DFT results

* Li3Sb (lithium antimonide) [Fm-3m, no. 225], start: r²SCAN: GW (G₀W₀@r2SCAN) calculated band gap 1.6 eV; vs experiment: band gap 1.25 eV (β)
* LiIr [R3m, no. 160]: r²SCAN calculated band gap 0.0 eV
* MgAl2GeAs4 [I-4, no. 82]: r2SCAN+rVV10 calculated band gap 0.9 eV
* Li2CuAlAs2 [Ibam]: HSE06 with spin-orbit coupling calculated band gap 1.1 eV